Simulation summary

- clean Si(001)-(2×1) surface, band of the twist of GeH2 bonded to Ge and Si (one mode per cell) at the reacting site after the step Ge2H6(g) → Ge2H5* + H* (at neighbouring atoms of two dimers in one row (bare Si and bare Si)), A_cell = 2.4 nm²: PBEsol (remark: not checked against measurements; the product may have lower forms) IR intensity per cell from the dynamic dipole normal to the surface 0.0 km/mol
- (101) surface of α-cristobalite SiO2 with 4.9 Q³ silanols/nm², band of the Si-O stretch of OH bonded to Si (mixed with the bend of OH bonded to Si; motion of the slab's own bonds; 3 modes per cell) at the reacting site before the step O-H* + SiMe2(NMe2)2 → O-SiMe2(NMe2)* + HNMe2, A_cell = 1.6 nm²: PBEsol (remark: not checked against measurements; rough, from few k-points) IR intensity per cell summed over both in-plane directions 470 km/mol